Computed values

- a-HfO2 (6.7 OH/nm²), reaction Hf(OiPr)4 → Hf(OiPr)3* + OiPr* (Hf(OiPr)4 = tetraisopropoxohafnium), supercell area of 2.39 nm²: optB88-vdW//r2SCAN+rVV10 (remark: r2SCAN+rVV10 missed its lab check on barriers; one patch of a glass that a learned potential made; other bonds change too; the saddle may be that of another motion) activation barrier (from the adsorbed state) 1.53 eV, transition-state energy (relative to the separated reactants) -1.84 eV